Computed values

Compound & Symmetry & System & Theory & Remark & Result \\
\hline
cyclo[CH2CH2CH2CH2CH2] adsorbed on N-terminated ε-TaN(10-11) & - & - & optB88-vdW//rev-vdW-DF2 & the same calculation in rev-vdW-DF2 missed its lab check on binding energies & harmonic free energy of adsorption at 10 Pa (200 °C) 0.36 eV; harmonic free energy of adsorption at 10 Pa (300 °C) 0.60 eV; harmonic free energy of adsorption at 10 Pa (400 °C) 0.85 eV \\
SiH$_4$/a-SiO$_2$ (dried surface, strained exposed Si, 1.4 free OH nm⁻²) & - & molecularly adsorbed at 0.69 per nm² & r²SCAN+rVV10 & this method missed its lab check; one small patch, and a learned potential made the glass; the surface is metastable, as it has a lower form; at best metastable, as a reacted form is lower in r2SCAN+rVV10 & adsorption energy (negative if bound) -0.28 eV \\
amorphous In-Ga-Zn-O (In:Ga:Zn = 2:2:1) & - & Ga atom (bonded to 5 O; 3.84 Å from the defect) at interstitial H (charge -1; as H on metal; nearest metals Ga at 1.8 Å, Zn at 1.9 Å, In at 2.0 Å, Ga at 3.3 Å and Zn at 3.7 Å) & HSE06 on r²SCAN geometries & such values missed their lab check; a learned potential made the glass; usually not the lowest form at this charge & quadrupole coupling C_Q of ⁷¹Ga -17.2 MHz \\
oxidation of the Si–H bond in SiHF$_2$-H by HO$_2$⁻ in water & - & 3 more waters included explicitly, 1 mol dm⁻³ etchant, oxidation proceeds stepwise & LC-ωPBE-D3(BJ)/SMD//B3LYP-D4 & this method missed its lab check; in ωB97M-V/SMD it lies below a neighboring minimum, so is no barrier from that side & Gibbs energy of the second transition state relative to the separated reactants (2 H transfers, 25 °C) 1.0 kJ/mol \\
ZnTe & F-43m & Mg on Zn's site at the coherent twin boundary on (111), a rotation twin, charge 0 & r2SCAN & - & Bader charge of Mg (on the site nearest the fault plane) 1.60 e; distance from Mg to its nearest atom (on the site nearest the fault plane) 2.759 Å; Bader charge of Mg (far from the fault) 1.60 e; distance from Mg to its nearest atom (far from the fault) 2.757 Å; relaxation volume (far from the fault) 10.0 Å³ \\
α-aluminum oxide & No. 167 & nearest-neighbor $\mathrm{H_{i}}$–$\mathrm{Cl_{O}}$ pair, charge +1, spin 1/2, about C1 symmetry, nucleus: O with 4 Al at 1.87 to 1.99 Å and 1 H at 2.00 Å, 2.0 Å from the atom with the most spin & HSE06 & this charge is never the stable one & net p spin on the atom (in its PAW sphere) 0.048 electrons \\
(La, F)-codoped Pbcn HfO$_2$ with 12.5% of the cations replaced by La and 6.25% of the anions by F & - & zero stress, one Hf$_{28}$La$_4$O$_{60}$F$_4$ special quasirandom structure (SQS) & r2SCAN & not checked against measurements & shortest edge of the pseudocubic cell 5.006 Å; middle edge of the pseudocubic cell 5.282 Å; longest edge of the pseudocubic cell 5.748 Å \\
beta-gallium(III) oxide & - & $\mathrm{Ni_{Ga}}$ defect, octahedral Ga site, charge -1, 2 unpaired electrons, no free-carrier scattering, 1e20 defects/cm³ & PBEsol (partly with r²SCAN force constants) + T-matrix and Boltzmann transport & the same calculation in r2SCAN missed its lab check on dopants that give free carriers; leaves out scattering by the defect's spin or reorientation; the longest shear waves are probably too slow & mean phonon-defect scattering rate from the mass change alone (1 THz) 0.0023 ns⁻¹ \\
bare NiAl(110) & - & intact adsorbed NO, coverage 1.08 per nm² & r²SCAN on r²SCAN+rVV10 geometries & - & work function with the adsorbate 4.93 eV \\
amorphous InGaZnO$_4$ cooled from the melt at 3 K/ps & - & O atom (bonded to 1 Ga and 2 Zn; to 1 Ga and 3 Zn without the defect; 2.98 Å from the defect) at interstitial H (charge -1; as H on metal; nearest metals Ga at 1.6 Å, In at 2.1 Å, Zn at 2.6 Å, Zn at 3.2 Å and Zn at 3.3 Å) & LAK on r²SCAN geometries & such values missed their lab check; a learned potential made the glass; usually not the lowest form at this charge; includes a lasting rearrangement of the glass & quadrupole coupling C_Q of ¹⁷O 2.93 MHz \\
4H-silicon carbide & No. 186 & nearest-neighbor $\mathrm{V_{Si}}$–$\mathrm{F_{C}}$ pair, 4H polytype, charge -2, spin 1/2, on the hexagonal site of Si and the quasi-cubic site of C, about C1 symmetry, nucleus: C with 3 Si at 1.78 to 1.79 Å, 3.35 Å from the atom with the most spin & r²SCAN on HSE06 geometries & - & net spin on the atom (in its Voronoi cell) 0.069 electrons \\
gas-phase reaction Ga(hfac) → Ga + hfac & - & hfac: hexafluoroacetylacetonato & PBE0-D3(BJ) & not checked against measurements & bond dissociation enthalpy at 298 K 439.5 kJ/mol; reaction entropy at 298 K and 1 bar 146 J/(mol K) \\
reaction 1/2 [RhCl(CO)2]2(g) + 1/3 NH3(g) → Rh(s) + 2 CO(g) + 1/6 N2(g) + HCl(g) & - & - & optB88-vdW//rev-vdW-DF2 & this method missed its lab check, putting depositions too far uphill & electronic reaction energy 1.88 eV; reaction free energy with each gas at 1 bar (200 °C) 0.13 eV; reaction free energy with each gas at 1 bar (300 °C) -0.19 eV; reaction free energy with each gas at 1 bar (400 °C) -0.50 eV \\
amorphous InGaO_x (In/Ga = 1/1) & - & Ga atom (bonded to 4 O; 3.82 Å from the defect) at an O vacancy (charge +2; the missing O was bonded to 3 In and 1 Ga; nearest metals In at 2.2 Å, Ga at 2.3 Å, In at 2.5 Å, In at 2.6 Å and Ga at 3.8 Å) & r2SCAN & such values missed their lab check; a learned potential made the glass & quadrupole coupling C_Q of ⁷¹Ga -21.9 MHz; field-gradient asymmetry η 0.54 \\
oxidative addition Ru(CH$_2$CHCH$_2$)$_2$(g) + SiH$_2$Cl$_2$(g) → RuH(CH$_2$CHCH$_2$)$_2$(SiHCl$_2$)(g) & - & - & PBE0-D3(BJ)//ωB97X-D3(BJ) & the same calculation in ωB97M-V missed its lab check on transition metals' reaction enthalpies & reaction enthalpy at 298 K -188.4 kJ/mol \\
cobalt disilicide (CoSi$_2$) & No. 225 & fluorite, under uniaxial compressive stress in the [100] direction & r2SCAN & past the first instability in r2SCAN & strain energy (at 26% compressive strain) 1231.6 meV/atom; strain energy (at 28% compressive strain) 1559.9 meV/atom; strain energy (at 30% compressive strain) 1953.6 meV/atom \\
YCo$_2$Si$_2$ & No. 139 & - & RPBE & not checked against measurements & squared Drude plasma energy (along a) 11.0 eV²; squared Drude plasma energy (along c) 21.4 eV² \\
tin–oxygen bond rupture by the combined action of HF and H$_3$O⁺ in water for the Sn(OH)$_3$–OSi(OH)$_3$ cluster representing tin silicate & - & with 3 extra waters treated explicitly, 1 mol L⁻¹ preassembled etchant, metal first coordinates the incoming group & PBE0-D3(BJ)/SMD//B3LYP-D4 & this method missed its lab check; the change with temperature is unreliable; the metal has fewer neighbors than in many solids, so may react far more easily than its film; the metal may hold too few waters; ωB97M-V's barriers on metals are below measured ones; forms with a further bridge, which can be much lower, were left out & log10 of the Eyring rate per bond in s⁻¹ (80 °C, 1 mol/L of preassociated etchant) 3.6 \\
reactant complex of the gas-phase reaction Al(CH3CH(CH3)O)(CH3)2 + Si(OH)(OSiH3)3 → Al(OSi(OSiH3)3)(CH3CH(CH3)O)(CH3) + CH4 & - & singlet; second reactant: a molecular model of a lone silanol; surface modeled: silica & ωB97X-D3(BJ) & - & Al-C distance (bond that the reaction breaks) 1.96 Å; Al-C Mayer bond order (bond that the reaction breaks) 1.14; H-O distance (bond that the reaction breaks) 0.96 Å; H-O Mayer bond order (bond that the reaction breaks) 0.90; Al-O distance (bond that the reaction forms) 1.96 Å; Al-O Mayer bond order (bond that the reaction forms) 0.48 \\
clean Mo(110) surface & - & reaction Hf(MeCp)2Me(OMe) → Hf(MeCp)2(OMe)* + Me* (Hf(MeCp)2Me(OMe) = methoxo(methyl)bis(methylcyclopentadienyl)hafnium), at a gas pressure of 10 Pa, in a 1.12 nm² simulation cell & transition-state theory on r²SCAN+rVV10 & this method missed its lab check on sticking probabilities; crowded by its periodic images; the adsorbed molecule has a nearly broken bond; with estimated vibrations & log10 of the net rate per site in s⁻¹, ignoring competing reactions (150 °C) 0.8; log10 of the net rate per site in s⁻¹, ignoring competing reactions (250 °C) 3.0; log10 of the net rate per site in s⁻¹, ignoring competing reactions (350 °C) 3.9; log10 of the net rate per site in s⁻¹, ignoring competing reactions (450 °C) 4.0 \\
sinoite (disilicon dinitride oxide) & - & $\mathrm{Cl_{O}}$ defect, chemical potentials referenced to the elemental phases & rev-vdW-DF2 with HSE06 band edges & not converged with the cell's size; not checked against measurements & formation energy with Fermi level in mid gap 4.71 eV; most stable charge with Fermi level in mid gap 1 e \\
polar orthorhombic ZrO$_2$ with Ce substituting for 6.25% of the cations & - & (111) growth plane, -1% biaxial strain, disorder represented by a single quasi-random Zr$_{30}$Ce$_2$O$_{64}$ supercell & r²SCAN+rVV10 & - & mean Bader charge of Ce 2.41 e; mean Bader charge of Zr 2.69 e; mean Bader charge of O -1.34 e \\
cubic BAs & F-43m & vacancy of As, in its lowest form at each charge & r2SCAN & the same atoms are lower as another defect; not checked against measurements & transition level above valence band (+1/0) 0.50 eV; pressure coefficient of the transition level's height above the valence band (+1/0) -5 meV/GPa; pressure coefficient of the transition level's depth below the conduction band (+1/0) -2 meV/GPa \\
gaseous TiCl4(SMe2) & - & name: tetrachloro(dimethyl sulfide)titanium & ωB97X-D3(BJ) & - & zero-point energy 2.301 eV \\